Calculated properties

r²SCAN predicts that the 119Sn Mössbauer spectrum of orthorhombic CePdSn in Pnma, no. 62 has a Sn isomer shift relative to CaSnO3 or SnO2 of 1.79 mm/s, a Sn quadrupole splitting of -0.79 mm/s, a Vzz at the Sn nucleus of 9.57 ×10²¹ V/m² and an asymmetry parameter of the electric field gradient at Sn of 0.05. r²SCAN predicts that the 119Sn Mössbauer spectrum of orthorhombic Na4Zn2SnGe in Amm2, no. 38 has a Sn isomer shift relative to CaSnO3 or SnO2 of 1.98 mm/s, a Sn quadrupole splitting of -0.26 mm/s, a Vzz at the Sn nucleus of 3.08 ×10²¹ V/m² and an asymmetry parameter of the electric field gradient at Sn of 0.05. r²SCAN predicts that the 119Sn Mössbauer spectrum of Tl2SrSnO6 in R3 has a Sn isomer shift relative to CaSnO3 or SnO2 of 0.22 mm/s, a Sn quadrupole splitting of -0.08 mm/s, a Vzz at the Sn nucleus of 1.01 ×10²¹ V/m² and an asymmetry parameter of the electric field gradient at Sn of 0.00. r²SCAN gives the 119Sn Mössbauer spectrum of tetragonal NiRuSn4 in I4/mcm, no. 140 a Sn isomer shift relative to CaSnO3 or SnO2 of 1.96 mm/s, a Sn quadrupole splitting of 0.83 mm/s, a Vzz at the Sn nucleus of -9.22 ×10²¹ V/m² and an asymmetry parameter of the electric field gradient at Sn of 0.76. r²SCAN gives the 119Sn Mössbauer spectrum of ZrNiSn in P63mc a Sn isomer shift relative to CaSnO3 or SnO2 of 1.52 mm/s, a Sn quadrupole splitting of -0.64 mm/s, a Vzz at the Sn nucleus of 7.78 ×10²¹ V/m² and an asymmetry parameter of the electric field gradient at Sn of 0.00. r²SCAN+rVV10 gives the 119Sn Mössbauer spectrum of monoclinic Au2SnTe in P21/m, no. 11 a Sn isomer shift relative to CaSnO3 or SnO2 of 2.36 mm/s, a Sn quadrupole splitting of -1.41 mm/s, a Vzz at the Sn nucleus of 16.2 ×10²¹ V/m² and an asymmetry parameter of the electric field gradient at Sn of 0.57. r²SCAN gives the 119Sn Mössbauer spectrum of hexagonal Zr6InSn in P-6m2, no. 187 a Sn isomer shift relative to CaSnO3 or SnO2 of 1.51 mm/s, a Sn quadrupole splitting of -0.06 mm/s, a Vzz at the Sn nucleus of 0.67 ×10²¹ V/m² and an asymmetry parameter of the electric field gradient at Sn of 0.00. r²SCAN+rVV10 gives the 119Sn Mössbauer spectrum of Tl2ThSnS4 in P2/m a Sn isomer shift relative to CaSnO3 or SnO2 of 3.94 mm/s, a Sn quadrupole splitting of -0.23 mm/s, a Vzz at the Sn nucleus of 2.70 ×10²¹ V/m² and an asymmetry parameter of the electric field gradient at Sn of 0.42.